Computed values

[r2SCAN] PtAl4B in I41/amd: Fermi-level DOS projected onto Pt 5d orbitals (per eV per Pt atom) = 0.14, Fermi-level DOS projected onto Al 3p orbitals (per eV per Al atom) = 0.28, Fermi-level DOS projected onto B 2p orbitals (per eV per B atom) = 0.24
[r2SCAN] Mg6InGa6 in Immm: electric field gradient (EFG) V_zz at indium nuclei = 7.63 ×10²¹ V/m², In quadrupolar asymmetry parameter η_Q = 0.08, In quadrupolar coupling magnitude = 142 MHz, highest In NQR frequency = 23.7 MHz
[r2SCAN] Y2MgPt3Ga4 in P-4m2: bulk elastic modulus = 117 GPa
[r2SCAN] YbPdAl2 in Cmcm: reflectance dip wavelength = 440 nm, reflectance at the dip = 49 %